Relaxed structures from a DFT study of Zn on Ga's site at the Ga core of the 30° Shockley partial in GaSb (F-43m)

They can include metastable forms and reference structures, such as a clean host or a free molecule. Learned potentials proposed many of the starting structures, and made any amorphous part.

The defect in the dipole's cell (Ga287Sb288Zn, net moment 0.1 μB), relaxed in r2SCAN:
576
Lattice="23.1983 -21.2788 1.0439 21.9976 21.2788 -0.9209 0 0 17.3492" pbc="T T T"
Sb 13.517 10.175 -0.381
Ga 31.074 11.065 -0.316
Sb 18.606 6.635 -0.19
Sb 26.129 6.625 -0.153
Ga 21.114 7.513 -0.154
Ga 28.62 7.514 -0.207
Sb 21.086 10.168 -0.175
Sb 28.59 10.162 -0.221
Ga 23.59 11.049 -0.168
Ga 16.04 11.053 -0.248
Sb 16.068 13.719 -0.229
Ga 18.59 14.597 -0.151
Ga 26.09 14.59 -0.167
Sb 23.708 3.085 -0.061
Ga 18.675 3.982 -0.111
Ga 26.197 3.972 -0.083
Sb 23.591 13.705 -0.138
Sb 26.118 17.245 -0.092
Sb 18.655 17.256 -0.073
Ga 21.176 18.156 -0.04
Sb 21.348 -0.449 0.084
Ga 16.465 0.45 0.073
Ga 23.839 0.433 0.067
Ga 21.499 -3.1 0.202
Sb 14.021 -0.483 0.164
Ga 14.039 -3.143 0.313
Ga 29.049 -3.11 0.29
Sb 31.687 -7.516 0.444
Ga 11.609 -6.822 0.501
Sb 11.627 -4.21 0.51
Sb 34.221 -3.899 0.466
Sb 9.079 -7.582 0.637
Ga 34.205 -6.583 0.553
Ga 6.606 -3.129 0.769
Ga 36.765 -3.032 0.913
Sb 6.647 -0.454 0.924
Ga 4.211 0.48 1.028
Sb 44.578 -0.455 1.154
Ga 42.1 0.451 1.205
Sb 36.913 -0.375 1.335
Sb 4.562 3.119 1.286
Ga 7.118 3.984 1.361
Sb 7.179 6.645 1.473
Ga 37.31 4.062 1.599
Sb 37.353 6.7 1.647
Ga 9.716 7.494 1.693
Sb 12.364 3.041 1.838
Sb 34.822 3.238 1.828
Ga 32.342 7.601 1.824
Sb 32.334 10.231 1.839
Ga 12.255 11.088 1.762
Sb 14.812 6.631 1.871
Sb 17.312 10.173 1.933
Sb 10.364 -0.671 2.007
Ga 14.867 3.971 1.966
Ga 29.937 3.992 2.03
Sb 22.374 6.626 2.025
Sb 29.879 6.647 1.955
Ga 17.328 7.514 1.963
Ga 24.874 7.507 2.016
Sb 24.841 10.16 1.998
Ga 27.337 11.043 1.957
Ga 19.826 11.052 1.991
Sb 19.841 13.711 2.019
Sb 27.329 13.692 1.984
Ga 22.35 14.597 2.041
Sb 19.947 3.092 2.083
Sb 27.457 3.091 2.091
Ga 22.445 3.973 2.097
Sb 22.401 17.254 2.121
Ga 24.907 18.152 2.104
Sb 25.107 -0.458 2.247
Sb 32.499 -0.44 2.192
Ga 27.583 0.438 2.226
Ga 22.762 -17.265 2.329
Sb 17.619 -0.447 2.302
Ga 12.736 0.437 2.278
Ga 20.107 0.444 2.258
Sb 20.258 -18.165 2.358
Sb 22.831 -14.61 2.418
Ga 25.343 -13.727 2.433
Ga 22.828 -6.642 2.445
Sb 22.766 -3.989 2.381
Ga 17.757 -3.099 2.404
Ga 25.266 -3.11 2.391
Ga 17.847 -13.7 2.484
Sb 17.852 -11.053 2.516
Sb 25.366 -11.07 2.469
Ga 20.351 -10.173 2.469
Ga 27.882 -10.193 2.52
Sb 20.327 -7.522 2.458
Sb 27.873 -7.534 2.499
Ga 15.316 -6.654 2.539
Sb 15.276 -4.003 2.49
Sb 30.345 -3.988 2.496
Ga 30.388 -6.648 2.585
Ga 10.335 -3.259 2.616
Ga 32.851 -3.061 2.556
Ga 34.798 0.716 2.638
Sb 32.941 -11.105 2.688
Ga 12.846 -10.205 2.662
Sb 12.834 -7.566 2.695
Sb 35.477 -7.511 2.75
Ga 7.824 -6.711 2.824
Sb 7.839 -4.07 2.883
Ga 38.008 -6.657 2.972
Sb 38.066 -3.993 3.047
Ga 8.101 0.453 2.989
Ga 40.612 -3.125 3.149
Sb 3.051 -0.459 3.2
Ga 0.582 0.458 3.251
Sb 40.882 -0.468 3.362
Ga 38.418 0.408 3.424
Sb 8.427 3.068 3.516
Sb 38.54 3.093 3.704
Ga 36.11 7.572 3.835
Ga 10.996 3.878 3.932
Sb 10.993 6.569 3.894
Ga 33.622 4.184 3.992
Sb 33.589 6.79 3.984
Ga 13.513 7.494 4.013
Sb 13.518 10.173 3.956
Ga 31.083 11.076 4.03
Sb 18.599 6.629 4.15
Ga 28.626 7.526 4.127
Sb 28.594 10.176 4.117
Ga 16.04 11.053 4.089
Sb 16.065 13.719 4.107
Sb 16.154 3.09 4.178
Sb 31.21 3.099 4.177
Ga 18.667 3.973 4.231
Sb 26.136 6.63 4.186
Ga 21.108 7.511 4.186
Sb 21.086 10.168 4.163
Ga 23.591 11.052 4.17
Sb 23.601 13.71 4.199
Ga 18.586 14.593 4.191
Ga 26.105 14.598 4.171
Sb 26.153 17.256 4.244
Sb 23.715 3.089 4.278
Ga 26.202 3.976 4.252
Sb 18.645 17.252 4.273
Ga 21.163 18.151 4.304
Sb 28.812 -0.454 4.427
Sb 21.393 -0.449 4.421
Ga 16.298 0.447 4.44
Ga 23.875 0.439 4.411
Ga 31.28 0.421 4.371
Sb 23.997 -18.16 4.487
Ga 19.022 -17.263 4.546
Ga 26.519 -17.263 4.508
Ga 21.511 -3.101 4.542
Sb 19.084 -14.607 4.63
Sb 26.595 -14.606 4.604
Ga 21.585 -13.719 4.596
Sb 21.599 -11.063 4.634
Ga 24.106 -10.182 4.635
Sb 24.088 -7.527 4.622
Ga 19.077 -6.64 4.63
Sb 19.02 -3.989 4.57
Sb 26.541 -3.997 4.58
Ga 29.045 -3.102 4.627
Sb 13.798 -0.476 4.556
Ga 29.12 -13.729 4.675
Sb 29.156 -11.065 4.701
Ga 16.606 -10.174 4.697
Sb 16.584 -7.527 4.692
Ga 26.599 -6.652 4.653
Ga 14.012 -3.122 4.654
Sb 14.119 -11.076 4.791
Ga 31.682 -10.185 4.829
Sb 31.697 -7.507 4.775
Ga 11.545 -6.641 4.849
Sb 34.247 -3.884 4.78
Ga 34.217 -6.572 4.878
Sb 11.522 -3.974 4.864
Sb 9.068 -7.56 4.981
Ga 6.665 -3.143 5.101
Ga 36.82 -3.09 5.221
Sb 6.908 -0.478 5.206
Ga 34.903 0.71 5.165
Ga 4.407 0.453 5.327
Sb 44.53 -0.46 5.52
Sb 37.197 -0.461 5.61
Ga 42.066 0.457 5.574
Sb 4.588 3.11 5.615
Ga 7.131 3.977 5.681
Sb 7.19 6.641 5.798
Ga 37.351 4.081 5.887
Sb 37.369 6.714 5.977
Ga 9.723 7.494 6.024
Sb 34.886 3.21 6.07
Ga 12.255 11.09 6.096
Sb 12.324 3.024 6.194
Sb 14.799 6.617 6.214
Ga 32.345 7.595 6.178
Sb 32.337 10.226 6.187
Ga 14.846 3.951 6.312
Ga 29.939 3.992 6.319
Sb 29.88 6.647 6.289
Ga 17.319 7.505 6.302
Sb 17.308 10.167 6.269
Sb 24.838 10.16 6.336
Ga 19.823 11.048 6.329
Ga 27.334 11.039 6.297
Sb 27.323 13.687 6.33
Sb 19.95 3.093 6.419
Sb 27.461 3.091 6.429
Ga 22.447 3.975 6.433
Sb 22.375 6.628 6.362
Ga 24.873 7.508 6.352
Sb 19.843 13.708 6.356
Ga 22.353 14.597 6.376
Ga 24.915 18.159 6.432
Sb 32.772 -0.37 6.462
Sb 22.408 17.254 6.453
Sb 17.645 -0.453 6.575
Sb 25.116 -0.454 6.609
Ga 20.123 0.445 6.56
Ga 27.598 0.44 6.59
Sb 20.255 -18.16 6.695
Ga 22.761 -17.259 6.669
Sb 22.772 -3.985 6.724
Ga 17.758 -3.104 6.728
Ga 25.273 -3.106 6.732
Sb 22.831 -14.604 6.756
Ga 17.862 -13.693 6.814
Ga 25.341 -13.715 6.772
Sb 25.371 -11.058 6.805
Ga 20.357 -10.168 6.809
Sb 20.33 -7.517 6.802
Sb 27.889 -7.518 6.834
Ga 22.832 -6.639 6.786
Sb 15.277 -4.009 6.809
Sb 30.379 -3.961 6.819
Ga 12.573 0.425 6.777
Sb 17.858 -11.046 6.855
Ga 27.889 -10.18 6.858
Ga 15.321 -6.659 6.863
Ga 30.408 -6.628 6.915
Ga 32.889 -3.014 6.861
Sb 32.943 -11.105 7.023
Ga 12.848 -10.212 6.957
Sb 12.838 -7.574 6.958
Sb 35.474 -7.508 7.085
Ga 10.305 -3.252 7.142
Ga 7.815 -6.718 7.176
Ga 38.008 -6.671 7.317
Sb 7.815 -4.081 7.261
Sb 38.066 -4.009 7.396
Ga 40.605 -3.126 7.498
Sb 3.097 -0.45 7.472
Ga 0.62 0.459 7.549
Ga 7.932 0.479 7.494
Sb 40.842 -0.462 7.739
Sb 10.289 -0.663 7.756
Ga 38.395 0.499 7.781
Sb 8.389 3.089 7.872
Sb 38.539 3.15 8.036
Sb 10.983 6.576 8.235
Ga 36.116 7.589 8.163
Ga 10.974 3.89 8.281
Ga 33.63 4.06 8.261
Sb 33.627 6.705 8.302
Sb 13.516 10.176 8.292
Ga 13.506 7.498 8.352
Ga 16.041 11.047 8.427
Ga 31.074 11.067 8.37
Sb 16.07 13.712 8.448
Sb 16.172 3.087 8.513
Sb 31.187 3.128 8.506
Sb 18.604 6.637 8.487
Sb 26.129 6.627 8.523
Ga 21.112 7.514 8.522
Ga 28.621 7.512 8.464
Sb 21.084 10.169 8.503
Sb 28.59 10.161 8.454
Ga 23.588 11.05 8.509
Sb 23.59 13.706 8.54
Ga 18.59 14.595 8.528
Ga 26.089 14.591 8.511
Ga 31.444 0.488 8.623
Sb 23.711 3.086 8.615
Ga 18.672 3.984 8.565
Ga 26.2 3.975 8.586
Sb 26.117 17.246 8.586
Sb 18.656 17.255 8.612
Ga 21.178 18.155 8.641
Sb 28.948 -0.446 8.736
Ga 16.46 0.45 8.748
Sb 24.005 -18.159 8.82
Ga 26.527 -17.264 8.836
Sb 14.017 -0.482 8.839
Sb 21.351 -0.448 8.765
Ga 23.842 0.434 8.754
Ga 19.042 -17.253 8.888
Sb 26.599 -14.608 8.932
Ga 21.591 -13.714 8.935
Sb 19.007 -3.983 8.909
Sb 26.566 -3.983 8.916
Ga 21.501 -3.099 8.879
Sb 19.089 -14.598 8.968
Ga 29.126 -13.739 9.006
Sb 21.608 -11.059 8.971
Sb 29.157 -11.071 9.036
Ga 16.598 -10.174 9.033
Ga 24.115 -10.176 8.973
Sb 16.57 -7.525 9.032
Sb 24.102 -7.52 8.958
Ga 19.065 -6.636 8.968
Ga 26.614 -6.641 8.988
Ga 14.037 -3.142 8.988
Ga 29.081 -3.101 8.958
Sb 14.098 -11.046 9.126
Sb 31.692 -7.51 9.112
Sb 34.223 -3.895 9.11
Ga 31.681 -10.189 9.165
Ga 11.608 -6.821 9.176
Ga 34.212 -6.585 9.219
Sb 11.626 -4.209 9.186
Sb 9.078 -7.581 9.318
Ga 6.605 -3.127 9.447
Ga 36.779 -3.129 9.558
Sb 6.644 -0.452 9.605
Ga 4.208 0.481 9.711
Sb 44.587 -0.457 9.847
Sb 37.113 -0.465 9.904
Ga 42.114 0.455 9.908
Sb 4.56 3.12 9.963
Ga 7.117 3.984 10.036
Sb 7.178 6.645 10.148
Ga 37.378 4.093 10.247
Sb 37.367 6.725 10.312
Ga 34.869 0.718 10.435
Ga 9.715 7.494 10.368
Ga 12.252 11.087 10.436
Sb 12.362 3.041 10.513
Sb 34.868 3.31 10.48
Sb 14.81 6.632 10.546
Ga 32.363 7.564 10.489
Sb 32.344 10.203 10.51
Ga 14.865 3.973 10.641
Sb 29.887 6.645 10.625
Ga 17.326 7.516 10.64
Sb 17.31 10.175 10.612
Ga 27.337 11.041 10.631
Sb 10.363 -0.671 10.683
Ga 29.936 3.993 10.685
Sb 22.372 6.627 10.7
Ga 24.871 7.508 10.691
Sb 24.84 10.161 10.673
Ga 19.824 11.053 10.668
Sb 19.838 13.712 10.699
Sb 27.33 13.691 10.659
Ga 22.348 14.597 10.719
Sb 19.945 3.092 10.756
Sb 27.463 3.088 10.759
Ga 22.444 3.974 10.769
Sb 22.4 17.254 10.803
Ga 24.906 18.153 10.783
Sb 25.152 -0.453 10.912
Sb 32.601 -0.446 10.926
Ga 20.1 0.444 10.931
Ga 27.648 0.437 10.884
Sb 20.262 -18.16 11.037
Ga 22.768 -17.261 11.007
Sb 17.613 -0.448 10.976
Ga 12.734 0.438 10.953
Sb 22.834 -14.606 11.094
Ga 25.347 -13.723 11.108
Sb 25.372 -11.064 11.143
Ga 20.358 -10.167 11.143
Sb 20.333 -7.516 11.131
Ga 22.835 -6.636 11.118
Sb 22.776 -3.983 11.053
Ga 17.755 -3.1 11.078
Ga 25.279 -3.105 11.062
Ga 17.866 -13.691 11.154
Sb 17.859 -11.046 11.189
Ga 27.888 -10.186 11.194
Sb 27.884 -7.524 11.172
Ga 15.315 -6.657 11.213
Sb 15.274 -4.005 11.164
Sb 30.373 -3.977 11.17
Ga 32.905 -3.099 11.248
Ga 12.848 -10.211 11.332
Ga 30.403 -6.643 11.258
Ga 10.335 -3.258 11.292
Sb 32.939 -11.105 11.362
Sb 12.834 -7.572 11.368
Sb 35.471 -7.511 11.427
Ga 7.823 -6.71 11.501
Ga 38.005 -6.673 11.65
Sb 7.839 -4.069 11.56
Sb 38.057 -4.01 11.733
Ga 8.103 0.455 11.665
Ga 40.596 -3.124 11.827
Sb 3.046 -0.459 11.886
Ga 0.575 0.457 11.946
Sb 40.822 -0.456 12.04
Ga 38.366 0.491 12.132
Sb 8.427 3.069 12.191
Sb 38.53 3.149 12.401
Ga 36.12 7.564 12.513
Ga 10.996 3.879 12.607
Sb 10.993 6.57 12.569
Sb 13.516 10.175 12.632
Ga 33.596 4.116 12.704
Sb 33.61 6.74 12.653
Ga 13.512 7.496 12.689
Ga 31.09 11.063 12.698
Sb 18.598 6.629 12.825
Ga 28.629 7.523 12.8
Sb 21.085 10.167 12.838
Sb 28.596 10.173 12.788
Ga 16.036 11.058 12.769
Ga 23.591 11.051 12.845
Sb 16.057 13.726 12.794
Ga 26.105 14.597 12.845
Sb 16.154 3.09 12.852
Sb 23.715 3.088 12.946
Sb 31.174 3.113 12.863
Ga 18.666 3.973 12.905
Ga 26.203 3.975 12.922
Sb 26.138 6.628 12.856
Ga 21.107 7.51 12.86
Sb 23.602 13.709 12.874
Ga 18.579 14.601 12.867
Sb 26.155 17.255 12.919
Sb 18.632 17.261 12.954
Ga 21.153 18.155 12.981
Sb 21.397 -0.45 13.084
Sb 28.872 -0.459 13.093
Ga 16.296 0.446 13.115
Ga 23.882 0.437 13.065
Ga 31.343 0.467 13.109
Sb 23.995 -18.161 13.168
Ga 19.035 -17.255 13.228
Ga 26.517 -17.263 13.185
Sb 19.02 -3.99 13.242
Ga 21.512 -3.102 13.212
Sb 13.796 -0.478 13.23
Sb 19.085 -14.6 13.31
Sb 26.592 -14.607 13.28
Ga 21.588 -13.716 13.272
Sb 21.601 -11.06 13.309
Ga 24.109 -10.18 13.309
Sb 24.092 -7.524 13.295
Ga 19.077 -6.642 13.303
Ga 26.604 -6.65 13.326
Sb 26.551 -3.992 13.252
Ga 14.012 -3.124 13.328
Ga 29.063 -3.112 13.305
Ga 29.118 -13.731 13.35
Sb 29.153 -11.068 13.377
Ga 16.606 -10.178 13.371
Sb 16.583 -7.531 13.365
Sb 14.117 -11.082 13.463
Ga 31.679 -10.191 13.505
Sb 31.691 -7.515 13.456
Ga 11.546 -6.645 13.523
Sb 11.523 -3.977 13.538
Sb 34.239 -3.905 13.491
Ga 34.211 -6.589 13.565
Sb 9.071 -7.57 13.652
Ga 6.666 -3.142 13.776
Ga 36.805 -3.091 13.901
Sb 6.912 -0.477 13.881
Ga 4.413 0.453 14.003
Sb 44.486 -0.455 14.2
Sb 37.058 -0.448 14.223
Ga 42.003 0.454 14.272
Sb 4.589 3.109 14.29
Ga 7.132 3.977 14.356
Sb 7.189 6.641 14.473
Ga 37.333 4.107 14.606
Sb 37.369 6.734 14.668
Ga 9.722 7.493 14.699
Zn 34.842 0.707 14.764
Sb 34.864 3.263 14.822
Ga 12.254 11.088 14.775
Sb 12.325 3.024 14.868
Sb 14.799 6.617 14.888
Ga 32.357 7.57 14.853
Sb 17.308 10.168 14.945
Sb 32.341 10.208 14.853
Ga 14.847 3.951 14.986
Ga 29.921 4.001 15.031
Sb 22.376 6.626 15.034
Sb 29.879 6.65 14.964
Ga 17.318 7.506 14.977
Ga 24.875 7.505 15.024
Sb 24.84 10.158 15.009
Ga 19.823 11.05 15.002
Ga 27.336 11.037 14.969
Sb 19.841 13.709 15.028
Sb 27.325 13.685 15.002
Ga 22.352 14.597 15.049
Sb 19.952 3.091 15.091
Sb 27.449 3.088 15.1
Ga 22.449 3.973 15.104
Sb 22.407 17.255 15.125
Ga 24.914 18.159 15.103
Sb 17.647 -0.454 15.246
Ga 20.127 0.443 15.227
Ga 27.588 0.434 15.239
Ga 22.752 -17.264 15.348
Sb 25.108 -0.458 15.262
Sb 32.624 -0.444 15.282
Sb 20.242 -18.164 15.382
Sb 22.823 -14.609 15.434
Ga 25.335 -13.722 15.448
Sb 22.769 -3.987 15.395
Ga 17.758 -3.105 15.401
Ga 25.27 -3.109 15.402
Ga 17.864 -13.686 15.497
Sb 25.363 -11.066 15.481
Sb 17.858 -11.042 15.533
Ga 20.357 -10.167 15.484
Ga 27.88 -10.193 15.534
Sb 20.329 -7.516 15.476
Sb 27.873 -7.534 15.512
Ga 15.321 -6.661 15.538
Ga 22.831 -6.64 15.459
Sb 15.278 -4.011 15.483
Sb 30.351 -3.996 15.51
Ga 12.576 0.425 15.452
Ga 12.848 -10.218 15.633
Sb 12.838 -7.579 15.632
Ga 30.389 -6.655 15.598
Ga 32.858 -3.078 15.584
Sb 32.941 -11.106 15.699
Sb 35.47 -7.512 15.771
Ga 7.817 -6.721 15.845
Ga 10.306 -3.254 15.816
Sb 7.817 -4.083 15.932
Ga 37.995 -6.648 16.001
Sb 38.037 -3.981 16.097
Sb 3.092 -0.45 16.139
Ga 40.58 -3.114 16.176
Ga 0.614 0.458 16.213
Ga 7.938 0.48 16.168
Sb 10.292 -0.664 16.43
Sb 40.731 -0.447 16.428
Ga 38.232 0.475 16.496
Sb 8.391 3.089 16.546
Sb 38.505 3.134 16.738
Sb 10.984 6.576 16.91
Ga 36.102 7.589 16.859
Ga 10.976 3.89 16.956
Ga 33.611 4.083 17.007
Sb 33.607 6.721 17.008
Ga 13.507 7.497 17.027
Sb 16.174 3.086 17.187
Sb 31.168 3.123 17.194
Sb 28.836 -0.459 17.425
Ga 31.291 0.472 17.352
Sb 24.004 -18.162 17.494
Ga 26.526 -17.266 17.509
Ga 19.011 -17.265 17.571
Sb 26.597 -14.61 17.607
Ga 21.579 -13.722 17.613
Sb 21.599 -11.066 17.647
Ga 24.106 -10.185 17.649
Sb 24.09 -7.529 17.634
Ga 19.064 -6.637 17.643
Sb 19.006 -3.984 17.583
Sb 26.542 -3.996 17.592
Sb 19.076 -14.608 17.65
Ga 29.125 -13.742 17.681
Sb 29.154 -11.076 17.712
Ga 16.595 -10.174 17.712
Sb 16.568 -7.525 17.708
Ga 26.599 -6.653 17.665
Sb 14.094 -11.046 17.807
Ga 31.678 -10.193 17.842
